H adatom on Ru(10-15) precovered with 7.4 CH3 per nm², periodic surface cell of 1.35 square nanometres by rev-vdW-DF2 => net atoms-in-molecules (AIM) charge of the adsorbate -0.23 e, adsorption-induced work function shift Δφ 0.00 eV, highest harmonic vibrational frequency of the adsorbate 1153 1/cm
H2O2 adsorbed on Rh(111) precovered with 9.9 CO per nm², 1.01 nm² cell by rev-vdW-DF2 => net atoms-in-molecules (AIM) charge of the adsorbate 0.11 e, adsorption-induced work function shift Δφ -0.42 eV, highest harmonic vibrational frequency of the adsorbate 3381 1/cm